Simulation summary

When BiSeI (Pnma) is measured, the density is 7.16 g/cm³ (298 K, X-ray). When BiSeI (P-3m1) is calculated with rev-vdW-DF2, the mass density is 6.67 g/cm^3 and the E_compound − E_competing phases is -15 meV per atom.
When RaSnO3 (No. 194) is calculated with r²SCAN+rVV10, the mass density is 8.76 g/cm^3, the E_compound − E_competing phases is 9 meV per atom and the E_coh per atom is 5.19 eV/atom.
When Zr6Co5As7 (No. 156) is calculated with r2SCAN, the mass density is 7.08 g/cm^3, the E_coh per atom is 5.13 eV/atom and the N(EF) is 0.204 per eV per atom.
When Ge15P8Te3Br (No. 223) is calculated with r²SCAN+rVV10, the mass density is 5.37 g/cm^3, the E_coh per atom is 3.67 eV/atom and the N(EF) is 0.344 per eV per atom.
When Cu16Zn7PdSi8Te16S16 (No. 3) is calculated with r²SCANh, the mass density is 5.17 g/cm^3.
Experiment gives LaSi (Pnma) a density of 5.386 g/cm³ (orthorhombic, X-ray density). We ran r2SCAN on FeB-type LaSi (Pnma) and found that its mass density is 5.36 g/cm^3, its E_compound − E_competing phases is -28 meV per atom, its E_coh per atom is 5.10 eV/atom and its N(EF) is 0.68 per eV per atom.
We ran r2SCAN on Pt5AgP (P4/mmm) and found that its mass density is 17.04 g/cm^3, its E_compound − E_competing phases is 22 meV per atom, its E_coh per atom is 5.17 eV/atom and its N(EF) is 0.72 per eV per atom.
We ran r2SCAN on ThNbC2 (Pnma) and found that its mass density is 9.61 g/cm^3, its E_compound − E_competing phases is -5 meV per atom, its E_coh per atom is 7.45 eV/atom and its N(EF) is 0.32 per eV per atom.
We ran r2SCAN on PtSi2 (No. 58) and found that its mass density is 8.70 g/cm^3, its E_compound − E_competing phases is 42 meV per atom, its E_coh per atom is 5.42 eV/atom and its N(EF) is 0.33 per eV per atom.
When TlGe52Bi (R3m) is calculated with r²SCANh, the mass density is 5.56 g/cm^3 and the E_compound − E_competing phases is 39 meV per atom.
We ran r²SCAN+rVV10 on GeTa2Te4 (No. 14) and found that its mass density is 8.47 g/cm^3, its E_compound − E_competing phases is -61 meV per atom and its E_coh per atom is 4.82 eV/atom.
We ran r2SCAN on KCu6O8 (Pmmm) and found that its mass density is 4.67 g/cm^3, its E_compound − E_competing phases is 13 meV per atom, its E_coh per atom is 3.94 eV/atom and its N(EF) is 0.23 per eV per atom.